Simulation summary

Calculations on Na2Pb(CO3)2 (R-3) with r2SCAN yield a distance to the next valence band of 0.18 eV.
Calculations on Y4RuCl4 (C2/c) with r²SCAN+rVV10 yield a distance to the next valence band of 0.02 eV.
With r²SCAN+rVV10, we obtain for C4H16N2O8S2Zn (C2/m) a distance to the next valence band of 0.00 eV.
Calculations on Sn5F12 (P21/c) with r2SCAN yield a distance to the next valence band of 0.00 eV.